Calculations on AgHg2GaTe4 [I-42m] (+1.2% biaxial strain in the (001) plane) with DFT (PBEsol) yield a theoretical band gap of 0.00 eV.
Calculations on monoclinic Cd₂ScPd₂ [C2/m, monoclinic] with HSE12 yield an average volume per atom of 18.0 Å³/atom.
Calculations on zinc-blende BeS [F-43m, cubic] with PBE0 yield a theoretical band gap of 4.80 eV. As measured, it has a band gap of 5.5 eV.
With HSEsol+SOC, we obtain for orthorhombic K₄Cu₃Ag [Pmm2, orthorhombic] a theoretical band gap of 0.00 eV.
Calculations on TiWCu2Ge4 [P4mm] with r2SCAN-L yield an electronic density of states near the Fermi level (within about 0.2 eV) of 0.313 states/eV per atom.
Calculations on spinel CdAl₂O₄ [Fd-3m, cubic] with evGW0@r2SCAN yield a theoretical band gap of 5.18 eV.
Calculations on cubic WSe₃ [Im-3, cubic] (-3% biaxial strain parallel to (001), zero out-of-plane strain) with MACE-MPA-0 (machine-learned potential) yield a lowest Γ-point phonon frequency excluding acoustic modes (imaginary reported as negative) of 43.57 cm⁻¹.
With DFT (r2SCAN), we obtain for rhombohedral Ca₂Pt₃Rh [R-3m, rhombohedral] a phonon contribution to the basal-plane electrical resistivity at 300 K of 15.53 μΩ-cm, a c-axis electron-phonon resistivity at 300 K of 14.84 μΩ-cm, a λ_ep of 0.212 and an electron MFP at 300 K of 12.67 nm.